Calculated properties

Formula; Symmetry; System; Functional; Remark; Result
Y2CuO4; Cmce; -; r2SCAN; -; "a-axis length 11.75 Å; cell length b 5.447 Å; c-axis lattice parameter 5.446 Å; density ρ 5.819 g cm⁻³; mean NN distance 2.098 Å; shortest interatomic distance d_min 1.946 Å"
CdZn2O3; Cmc21; -; MACE-MPA-0 (machine-learned potential); -; ΔE_f -1.41 eV atom⁻¹
Al2Si2O7; P21/c; (010) facet, t_film = 9.3 Å; SevenNet-l3i5 (machine-learned potential); -; E_surf 1.02 J/m^2
Ca4Ag3Ge; R-3m; Ge-site Si, substitution level 1/4; r2SCAN; -; density of states within about 0.4 eV of the Fermi energy 0.416 states/eV per atom
MnRhSb; F-43m; (110) surface, 10.6 Å film; r2SCAN; -; vacuum work function 4.41 eV
ordered Mg0.5Zn0.5O; I41/amd; (001) facet, t_film = 6.4 Å; r2SCAN; -; "mean NN distance 2.098 Å; film thickness measured between the outermost atomic centers 4.360 Å; shortest interatomic distance d_min 2.068 Å"
LaRhAsF; P4/nmm; -; r²SCAN+SOC; -; mean atomic volume 17.8 Å3/atom
ordered GaTe0.25Se0.75; Pmn21; neutral missing Se atom (site 1 of 3), 32-atom supercell, referenced to the pure elements; PBEsol+D3(BJ); doubtful: it includes the strain energy of another functional's geometry; E_f 3.19 eV
RhSn2; I4/mcm; Sn-site Ge, substitution level 1/16; HSE06; doubtful: it includes the strain energy of another functional's geometry; energy of substitution 0.39 eV
HfTi3Ni3Si5; Pm; neutral missing Ti atom (next to 3 Ni, 7 Si and 2 Ti), 24-atom supercell; r2SCAN; -; density of states within about 0.4 eV of the Fermi energy 0.618 states/eV per atom
Ag3NO3Se; R3c; Ag-site Mn, substitution level 1/12; HSE06; -; energy of substitution -1.17 eV
VW2; I4/mmm; vanadium-site Ti, substitution level 1/9; r²SCAN+rVV10; -; density of states within about 0.4 eV of the Fermi energy 0.581 states/eV per atom
YGa2AlN4; Pmm2; -; r2SCAN; -; "E_onset (α = 10 μm⁻¹) 3.481 eV; R(589 nm) 19.21 %; index of refraction at 589 nm 2.560; optical constant k at λ = 589 nm 0.000; index of refraction at 193 nm 2.471; optical constant k at λ = 193 nm 1.673"
Cs5AuO2Se; P4/mmm; neutral Se vacancy, 36-atom cell; r2SCAN; -; "average outward displacement of the defect's nearest neighbors 0.175 Å; largest displacement magnitude among host-lattice atoms 0.300 Å"
In3BAs2Sb2; Cm; (010) facet, t_film = 6.3 Å; r2SCAN; -; calculated E_g^dir 0.519 eV
LaIr2B2N; I4/mmm; Ir-site Rh, substitution level 1/10; PBEsol; -; density of states within about 0.4 eV of the Fermi energy 0.200 states/eV per atom